DFT results

With r2SCAN meta-GGA, we obtain for the (10-10) Ta3GeC2 surface [P63/mmc] a work function of 3.71 eV. Calculations on ZrMn6GaGe5 [P-6m2] with r2SCAN meta-GGA yield a mean energy of a set of vacancies of 1.94 eV. With full matrix elements in PBEsol, on HSE06's bands, we obtain for chalcopyrite BeGeAs2 (carriers: holes) a hole mobility from full matrix elements of 760 cm²/(V s). In the lab, Cu2ZnSiS4 (Pmn21) shows a smallest direct gap of 3.48 eV (wurtz-stannite, single crystal, E parallel to c, extrapolated to 0 K, piezoreflectance). With HSE06 hybrid DFT, we obtain for Cu2ZnSiS4 [Pmn21] a calculated least direct gap of 2.67 eV. With r2SCAN meta-GGA, we obtain for the (10-12) surface of DyPt2In [P63/mmc] a surface energy of 1.28 J/m². With r2SCAN meta-GGA, we obtain for the (100) Ag16ScB15Se32 surface [I-4] a surface energy of 0.60 J/m². With r2SCAN meta-GGA, we obtain for Zr7N8 [P-1] a shear modulus of 153 GPa and a Young's modulus of 377 GPa. Calculations on Pr3AsBr3 [I4132] with HSE06 hybrid DFT (remark: 4f levels left out) yield a calculated band gap of 0.00 eV. Calculations on Ti3ZnO [Cmcm] with r2SCAN+rVV10 yield a shear modulus of 101 GPa and a Young's modulus of 250 GPa. Calculations on Ga2Ti2O7 [P21/c] with HSE06 with spin-orbit coupling where it matters, over all directions yield a mean electron mass of 3.89 electron masses. Calculations on MgSiTeO6 [P-31c] with derived from HSE06, and from the study of self-trapping (r2SCAN, with the carrier's self-interaction removed), with any spin-orbit correction yield a calculated band gap, with any spin-orbit shift, less the depth of the self-trapped electron's level of 3.17 eV. With r2SCAN+rVV10, we obtain for Pt4Sn5 [P63/mmc] a surface energy of the lowest termination of the easiest face of 0.97 J/m² and a work function of the lowest termination of the easiest face of 4.47 eV. Calculations on Cs3CdTe3 [C2/m] with r2SCAN+rVV10 yield a density of 4.84 g/cm³, an energy above competing phases of 47 meV/atom and a cohesive energy of 2.64 eV/atom. With HSEsol, we obtain for Cu16Cd7SnSi8Se24S8 [Cm] a volume of 21.2 Å³ per atom. With DFT (PBEsol), we obtain for the (11-23) surface of Ti3N2 [R-3c] a work function of 3.98 eV. With r2SCAN meta-GGA, we obtain for TlO(OH) [Pnma] a net moment of 0.00 μB per atom. Calculations on TlTe2 [Cmcm] with r2SCAN+rVV10 yield a net moment of 0.00 μB per atom. With r2SCAN meta-GGA, we obtain for the (11-26) Er3Mn2Co7 surface [R-3m] a surface energy of 1.82 J/m². With r2SCAN meta-GGA, we obtain for Zr3Ga [P42/n] a density of 6.67 g/cm³, an energy above competing phases of 32 meV/atom, a cohesive energy of 5.34 eV/atom and a states at Fermi level of 1.07 per eV per atom. Calculations on the (010) LiSc2O3 surface [Cmmm] with r2SCAN+rVV10 yield a work function of 1.30 eV. With r2SCAN meta-GGA, we obtain for the (110) surface of NaBaNdWO6 [F-43m] a surface energy of 1.10 J/m². Calculations on the (11-20) surface of GaAlSb2 [R3m] with r2SCAN meta-GGA (remark: on (11−20), next to Al and Sb) yield a barrier to splitting gaseous H2 in r2SCAN of 0.926 eV, an energy of H2's fragments side by side in r2SCAN of -0.08 eV and a transition-state energy for splitting H2 in r2SCAN of 0.93 eV. With RPBE, we obtain for the (114) Mn3Co4Ge surface [I4/mmm] an adsorption energy of H by RPBE of -0.68 eV. Calculations on MgHg3S4 [I-42m] with HSE06 hybrid DFT yield a calculated band gap of 1.37 eV. With r2SCAN+rVV10, we obtain for SbN [P3m1] a net moment of 0.00 μB per atom. With r2SCAN meta-GGA, we obtain for the (131) TaMnSi surface [P-62m] an adsorption energy of whole H2 in r2SCAN of -0.68 eV. Calculations on TiNbSbO6 [P-1] with HSE06 hybrid DFT yield a calculated band gap of 3.44 eV. With rev-vdW-DF2, we obtain for InAsS3 [Cmc21] a density of 4.33 g/cm³ and an energy above competing phases of 10 meV/atom. Calculations on Fe3GaSi2 [P-3m1] with r2SCAN meta-GGA yield a mean surface energy of the equilibrium shape of 2.093 J/m², a flatness of the equilibrium shape of 1, an elongation of the equilibrium shape of 1, a sphericity of the equilibrium shape of 0.91 and a formation energy of a 5 nm particle of 0.064 eV per atom. Calculations on the (10-14) ZrTaC2 surface [R-3m] with the study of adsorption in BEEF-vdW (on RPBE's structures) yield a spread of the adsorption energy of CO over BEEF-vdW's ensemble of 0.14 eV. Calculations on K2Pd3P2 [Cmcm] with r2SCAN meta-GGA yield a volume of 24.0 Å³ per atom. Calculations on Bi14Te13S8 [R3] with HSE06 hybrid DFT yield a calculated band gap of 0.79 eV.